Computed values

crystal & space group & case & functional & substitution energy [eV] \\
\hline
SrCa2YPt & P2/m & W substituting for Sr, 1 in 6 & PBEsol & 4.3 \\